HSE06-D3(BJ)//r²SCAN+rVV10 predicts that the reaction O-Zr(NMe2)3* + H2 → O-ZrH(NMe2)2* + HNMe2 (co-reactant's ligand exchange; following O-H* + Zr(NMe2)4 → O-Zr(NMe2)3* + HNMe2; the grafted Zr is bonded to one O and one OH of the surface) on α-cristobalite SiO2(101) with 4.9 single silanols per nm² (1.63 nm² cell) (remark: the starting surface has a lower form) has a theoretical gap of the thin slab with its surface states (before the step) of 4.57 eV, a highest occupied level of the slab (before the step, relative to vacuum) of -5.61 eV, a lowest unoccupied level of the slab (before the step, relative to vacuum) of -1.03 eV, a theoretical gap of the thin slab with its surface states (at the transition state) of 4.50 eV, a theoretical gap of the thin slab with its surface states (after the step, with any gaseous product gone) of 4.76 eV and a highest occupied level of the slab (after the step, with any gaseous product gone, relative to vacuum) of -5.80 eV.